{"compound": "IrO adsorbed on the Ir(100) surface", "method": "rev-vdW-DF2", "shortest bond between an Ir atom of the adsorbate and an Ir atom of the surface [angstrom]": 2.56, "Ir-O bond length of the adsorbed species [angstrom]": 1.70}